Task: estimate the DFT-HSE06 result for Hf on Al's site next to a vacancy of N in wurtzite AlN [P63mc] (net spin 2 μB at charge 0 and 1 μB at charge -1).
Answer: mass-weighted atomic displacement between the relaxed 0 and -1 charge states 1.26 amu^½ Å and largest shift in atomic position between the relaxed 0 and -1 charge states 0.10 angstrom

Q: What does rev-vdW-DF2//r2SCAN+rVV10 give for the reaction Sn* + 4 F* + 2 THF(g) → Sn vacancy + SnF4(THF)2(g) at a top Sn atom (originally bonded to 6 F) on SnF4(001) facet (1.65 nm^2 surface supercell) (remark: not checked against measurements)?
A: The overall reaction energy per removed atom is 1.44 eV.

Task: estimate the rev-vdW-DF2 result for the band of the C-C stretch of CH bonded to two C and Ru (mixed with the skeletal bend at CH bonded to two C and Ru; bend of CH bonded to two C and Ru; the lower in wavenumber of 2 such; one mode per cell) at the reacting site after the step Ru(chd)(CO)3 → Ru(chd)(CO)2* + CO (chd = 1,3-cyclohexadiene) on (101) surface of α-cristobalite SiO2 with 4.9 Q³ silanols/nm² (supercell cross-section 1.6 nm²) (remark: such values missed their lab check in r2SCAN+rVV10; the product may have lower forms).
Answer: harmonic frequency 987 cm⁻¹

Q: What does r2SCAN+rVV10 give for the added Zn atom (originally bonded to 5 F) carrying 2 OCH3 (the surface has 2 F fewer) on ZnF2(110) surface with one added formula unit of ZnF2 (1.65 nm^2 surface supercell)?
A: The Bader charge on Zn is 1.40 e, the total Bader charge on the ligands is -1.23 e, the outward shift of the Zn atom is 0.01 angstrom, the smallest bond length linking the zinc atom to the surface is 1.94 angstrom and the remaining back-bond count of the Zn atom to the surface is 3.

Task: estimate the DFT-r2SCAN result for cleavage along the (10-11) plane of Sc [P63/mmc] (interlayer spacing 2.10 Å at the cleavage plane) (remark: not checked against measurements; a lower, probably false magnetic state was set aside).
Answer: Griffith work of fracture after relaxation in a 1×1 in-plane cell (both fracture surfaces together) 2.61 J m-2, unrelaxed work of separation (both surfaces combined) 2.70 J m-2, theoretical cohesive strength for rigid-block separation 11.6 GPa, critical opening δ_c at peak cohesive stress 0.94 angstrom and unrelaxed cleavage energy per broken bond 0.48 eV

Q: What does r2SCAN+rVV10 give for monoclinic ZrO2, space group P21/c, with Ca on 3.12% and W on 3.12% of cation sites (stress-free, Zr30CaWO64 SQS supercell, one configuration)?
A: The O effective coordination number is 3.4 and the mean O bond length is 2.135 angstrom.

Q: What does DFT-r2SCAN give for a Ga atom (neighbours O at 1.81, 1.86 and 1.93 Å; H at 1.58 Å; nearest metal Ga at 3.18 Å; 1.58 Å from the defect) at an O vacancy holding one H (charge -1; as H on metal; the missing O was bonded to 2 In and 1 Ga; nearest metals Ga at 1.6 Å, In at 2.4 Å, In at 2.5 Å, Ga at 3.2 Å and Ga at 3.4 Å) in amorphous In-Ga oxide (In:Ga = 1:2) (remark: not checked against measurements; a learned potential made the glass; metals trap two of the electrons, and in HSE06 such forms are almost never as stable as charge +1; includes a lasting rearrangement of the glass; without the cell's charged background, about 0.2 eV higher per unit of positive charge; with the core hole its sign may differ)?
A: The initial-state ΔBE(Ga 1s) vs. the Ga mean in the defect-free film is 0.34 eV and the initial-state gallium 1s core-electron binding energy minus that of the same atom without the defect is 0.70 eV.

Task: estimate the harmonic transition-state theory on RPBE//rev-vdW-DF2 result for the reaction Si3H8* → SiH3SiH2* + SiH3* on Si-terminated tetragonal MoSi2(112) precovered with 5.6 I per nm² (1.24 nm² cell) (remark: the surface itself rearranges; the layer rearranges into a higher form than its reference, and a lower one may exist; the barrier may be far too high, as the path may not begin at the reactant's lowest pose; the search may have missed a lower arrangement of the layer; only an estimate, as no saddle converged).
Answer: log10(k_rev/s⁻¹) at 300 °C, per site at unit coverages -9.3